| compound | space group | case | method | remark | relative resistivity change in a transverse magnetic field (orbital effect, averaged over three axes, B times mean free path of 100 T nm) [%] | relative resistivity change in a transverse magnetic field (orbital effect, averaged over three axes, B times mean free path of 1000 T nm) [%] | longitudinal orbital MR (three-axis average, field × mean free path = 100 T nm) [%] | longitudinal orbital MR (three-axis average, field × mean free path = 1000 T nm) [%] |
|---|---|---|---|---|---|---|---|---|
| Cu4 K1 S3 | P4/mmm | r2SCAN structure | HSE06 + Boltzmann transport with a constant mean free path | not checked against measurements | 0.55 | 22 | 0.12 | 1.6 |
| LuCu2Si2 | I4/mmm | r2SCAN structure | r2SCAN with spin–orbit coupling + Boltzmann transport with a constant mean free path | not checked against measurements | 0.56 | 19 | 0.29 | 10 |
| In1 P1 Pd5 | P4/mmm | r2SCAN structure | HSE06 + Boltzmann transport with a constant mean free path | not checked against measurements | 1.0 | 39 | 0.23 | 9.3 |
| L12 VRh3 | - | r2SCAN structure | r2SCAN with spin–orbit coupling + Boltzmann transport with a constant mean free path | not checked against measurements | 0.44 | 23 | 0.059 | 1.6 |
| Hf3P2 | Pnma | r2SCAN structure, axes b < c < a | r2SCAN + Boltzmann transport with a constant mean free path | not checked against measurements | 3.1 | 59 | 1.2 | 17 |
| Bi2 Pt1 | P31m | r2SCAN structure | r2SCAN with spin–orbit coupling + Boltzmann transport with a constant mean free path | not checked against measurements; without dispersion, so weakly bound layers or chains may lie too far apart | 2.6 | 60 | 1.3 | 28 |
| La2Pd2In | P4/mbm | r2SCAN structure | r2SCAN + Boltzmann transport with a constant mean free path | not checked against measurements | 3.8 | 75 | 1.8 | 26 |
| B8 Nb7 Ru6 | P6/m | r2SCAN structure | LAK + Boltzmann transport with a constant mean free path | not checked against measurements | 3.5 | 92 | 1.5 | 26 |
| Br3 Ga1 La3 | Pm-3m | r2SCAN structure | r2SCAN + Boltzmann transport with a constant mean free path | not checked against measurements; without dispersion, so weakly bound layers or chains may lie too far apart | 1.3 | 45 | 0.35 | 3.9 |
| Be17 Nb2 | R-3m | r2SCAN structure | r2SCAN + Boltzmann transport with a constant mean free path | not checked against measurements | 1.9 | 46 | 1.2 | 34 |
| LiRhGa2 | Fm-3m | r2SCAN structure | r2SCAN with spin–orbit coupling + Boltzmann transport with a constant mean free path | not checked against measurements | 0.37 | 14 | 0.23 | 10 |
| D03 LaMg3 | - | r2SCAN structure | r2SCAN with spin–orbit coupling + Boltzmann transport with a constant mean free path | not checked against measurements | 0.45 | 22 | 0.50 | 24 |
| Mg2 Tl1 | P-62m | r2SCAN structure | PBEsol + Boltzmann transport with a constant mean free path | not checked against measurements | 3.0 | 55 | 0.97 | 17 |
| michenerite (BiPdTe) | - | r2SCAN structure | LAK + Boltzmann transport with a constant mean free path | not checked against measurements; without dispersion, so weakly bound layers or chains may lie too far apart | 1.8 | 62 | 1.0 | 32 |
| RhGa3 | Cmcm | r2SCAN structure, axes a < c < b | r2SCAN + Boltzmann transport with a constant mean free path | not checked against measurements | 1.1 | 38 | 0.61 | 15 |
| LaAuAl | Pnma | r2SCAN structure, axes b < c < a | r2SCAN + Boltzmann transport with a constant mean free path | not checked against measurements | 3.1 | 66 | 1.4 | 29 |